Simulation summary

According to PBEsol, In7Te10 (space group R32) (temperature: 300, grain: 50) has a lattice thermal conductivity along the most conductive direction at 300 K from the Boltzmann transport equation with PBEsol of 0.37 W/mK, a κl,avg (300 K, isotopically pure, BTE, PBEsol) of 0.29 W/mK, a four-phonon scattering fraction for heat-carrying phonons at 300 K (BTE, PBEsol) of 35.0 %, a phonon mean free path at 50% cumulative lattice thermal conductivity at 300 K (BTE, PBEsol) of 31.7 nm, a κ_lat (a axis, 300 K, PBEsol BTE) of 0.25 W/mK and a κL along b at 300 K (BTE, PBEsol) of 0.25 W/mK.

At the r²SCAN's bands fitted to HSE06's (with spin-orbit coupling) level, stannite-type CuGaS4Zn2 shows an E_CBM − E_VBM of the bands used (HSE06+SOC) of 2.69 eV.

According to the Bethe-Salpeter equation for an X-ray absorption spectrum (on r²SCAN's bands), ordered Mg0.75Hg0.25O (space group Pmn21, No. 31) (remark: at one of O's 3 sites) has an O K-edge XANES first-peak cross section (BSE) of 1.02 Mb.

According to r²SCAN+U, spinel nickel orthogermanate (remark: without scattering by spins) has a κph,a (300 K, r2SCAN+U BTE) of 37.15 W/mK, a r2SCAN+U phonon thermal conductivity in the b direction at 300 K from the Boltzmann transport equation of 37.15 W/mK, a κph ∥ c (300 K, BTE, r2SCAN with Hubbard U) of 37.15 W/mK, a r2SCAN+U Boltzmann-transport lattice thermal conductivity κl along the highest-κ direction at 300 K of 37.15 W/mK and an orientation-averaged κph at 300 K with all elements monoisotopic (Boltzmann transport, r2SCAN with a Hubbard U correction) of 38.40 W/mK.